First-principles data

Task: estimate the vdW-DF3-opt1 result for ZrCuAl (P63/mmc).
Answer: density of states within about 0.2 eV of the Fermi level 0.857 states/eV per atom

Q: What does PET-OMat-S (machine-learned potential) give for TaCo2P2 (P-3m1)?
A: The volume is 13.3 Å³/atom.

Q: What does SevenNet-0+D3(BJ) (machine-learned potential) give for Au2Bi2O2SSe (P4mm)?
A: The lowest optical phonon at the zone centre (negative if imaginary) is -98.26 cm⁻¹.

Task: estimate the WC result for SrCaCu2As2 (P-3m1).
Answer: energy of formation -0.85 eV/atom

Task: estimate the PET-OMAD-S (machine-learned potential) result for Ga7P3Bi2Sb2 (R3m) (remark: without LO-TO splitting).
Answer: top optical phonon 342 cm-1

Task: estimate the DFT-PBEsol result for PbMg3TeSSe2 (Cm).
Answer: shear modulus (Hill average) 10.30 GPa, Young's modulus (Hill average) 27.99 GPa, Poisson's ratio (Hill average) 0.358, longitudinal speed of sound in a polycrystal 3.269 km/s and transverse speed of sound in a polycrystal 1.537 km/s

Task: estimate the DFT (LDA) result for CsAlTe2 (C2/c).
Answer: mean electron mass 0.69 m_e

Q: What does DFT-r2SCAN give for Hf2RuAu (Fm-3m) (at the lattice parameters of Hf2RuCu)?
A: The lowest optical phonon at the zone centre (negative if imaginary) is 90.99 cm⁻¹.

Q: What does optB86b-vdW give for CaMg2Al2Se6 (P1)?
A: The hole mass (harmonic mean over directions) is 1.492 m_e.

Task: estimate the DFT-PBEsol result for gadolinium(III) oxide (R-3c).
Answer: energy of formation -3.49 eV/atom
Experimentally, Gd2O3 (Ia-3) has a formation enthalpy of -1819.6 kJ/mol (298.15 K).

Q: What does DFT-PBEsol give for Lu4N3 (I4/mmm) (remark: without LO-TO splitting)?
A: The top optical phonon is 522 cm-1.

Task: estimate the DFT-r2SCAN result for TaNb2Cr2Mo (Cmmm) (remark: without LO-TO splitting).
Answer: top optical phonon 261 cm-1

Task: estimate the DFT-PBEsol result for TaZr2W3C3 (P3m1).
Answer: energy of formation -0.38 eV/atom

Task: estimate the DFT-PBEsol result for BaMgAg2Al (Imm2).
Answer: density 5.552 g/cm³, mean distance to the nearest neighbour 2.812 Å, lattice constant a 4.189 Å, lattice constant b 4.780 Å, lattice constant c 12.08 Å and mean distance from the Al site to its 5 nearest neighbours 2.722 Å

Task: estimate the r2SCAN-L result for TaNbAsP (Pmm2) (ε_biax = -2% in the (001) plane).
Answer: density of states within about 0.2 eV of the Fermi level 0.135 states/eV per atom, energy relative to the unstrained cell 15.42 meV/atom and mean in-plane stress, positive in tension -7.245 GPa

Q: What does DFT-PBEsol give for TiCoGe (P-6m2)?
A: The volume is 13.2 Å³/atom.

Task: estimate the DFT-r2SCAN result for gallium(III) arsenide (+3.6% uniaxial deformation along [111], cell otherwise fixed).
Answer: energy relative to the unstrained cell 13.07 meV/atom and uniaxial stress, positive in tension 5.048 GPa

Q: What does DFT-PBEsol give for cubic boron monoarsenide (F-43m)?
A: The Poisson's ratio (Hill average) is 0.152, the longitudinal speed of sound in a polycrystal is 7.720 km/s, the transverse speed of sound in a polycrystal is 4.947 km/s and the elastic Debye temperature is 677.2 K.
As measured, BAs (F-43m) has a Poisson's ratio of 0.22 (cubic) and a Debye temperature of 800 K (zincblende).

Q: What does DFT-PBEsol give for NbFe4Au (F-43m)?
A: The elastic constant C44 is 125.7 GPa, the largest spin moment on one atom is 1.745 μB, the Poisson's ratio (Hill average) is 0.285, the longitudinal speed of sound in a polycrystal is 5.851 km/s, the transverse speed of sound in a polycrystal is 3.208 km/s and the elastic Debye temperature is 458.1 K.

Q: What does DFT (LDA) give for MgPt (P4/mmm) (remark: without LO-TO splitting)?
A: The top optical phonon is 282 cm-1.

Q: What does PET-OMAD-S (machine-learned potential) give for ScTiB4 (P6/mmm) (2:2 superlattice)?
A: The volume is 9.1 Å³/atom.

Q: What does PBEsol+SOC give for CrRu2Ga (Fm-3m) (on the lattice of CrMn2Ga)?
A: The density of states within about 0.2 eV of the Fermi level is 1.061 states/eV per atom, the largest spin moment on one atom is 1.624 μB and the largest orbital moment on one atom, in size is 0.025 μB.

Q: What does DFT-PBEsol give for Cs2TeCl4IBr (I4mm)?
A: The mean electronic relative permittivity is 3.916, the long-wavelength refractive index (mean over directions) is 1.979 and the birefringence (extraordinary less ordinary index) is 0.178.

Task: estimate the DFT-PBEsol result for Na2MnSnTe4 (P-4).
Answer: highest zone-centre vibration of the computed cell 220.0 cm⁻¹ and largest spin moment on one atom 4.124 μB